{"formula": "Ga substituting for Al near the interface of Al2O3 on GaN(0001)", "case": "4.9 Å into the amorphous Al2O3 from interface 2, the N face, (000-1), of GaN against Al2O3, at a site bonded to 5 O, Fermi level at the VBM of GaN, against α-Ga and fcc Al", "xc": "r²SCAN", "remark": "one site in one model; not checked against measurements", "E_f (q = 0) [eV]": 3.09}
{"formula": "SiH2I_ad on the NiSi(111) facet terminated by both Ni and Si and already bearing CO at a surface density of 8.6 nm⁻²", "case": "supercell area of 1.16 nm²", "xc": "r²SCAN+rVV10//rev-vdW-DF2", "remark": "the same calculation in rev-vdW-DF2 missed its lab check on clean surfaces; the surface itself rearranges; the layer rearranges into a higher form than its reference, and a lower one may exist", "formation energy taking SiH4(g), HI(g) and H2(g) as reference states [eV]": -1.01, "ΔE_ads relative to the clean surface (positive = weaker adsorption) [eV]": 0.94}